Calculated properties

- V$_2$SnGeH$_2$ [Pmm2, no. 25]: PET-OMat-S (machine-learned potential) (remark: without LO-TO splitting) highest Γ-point phonon frequency 1384 1/cm
- GeSi$_2$ [C2/m, no. 12]: MACE-MPA-0 (machine-learned potential) (remark: without LO-TO splitting) highest Γ-point phonon frequency 413 1/cm